Crystal  Space group  Case  Functional  Result
C12 Mo4 Re3 W5  Amm2, No. 38  gap: HSE06  r2SCAN, with independent particles  thickness for an optical density of 3 at 193 nm 44 nm; film's refractive index n at 193 nm 2.93; film's extinction coefficient k at 193 nm 2.30
La2Rh5PtB4  Pmmm  -  r²SCAN  net moment 0.00 μB/atom